HSE06 predicts that NaLu2NbO6 (R3) (remark: without LO-TO splitting) has a highest phonon wavenumber at q = 0 (without LO–TO splitting) of 718 cm^-1.